Q: What does r²SCAN+rVV10 give for PtCu2Al (F-43m)?
A: The volume is 13.0 Å³/atom.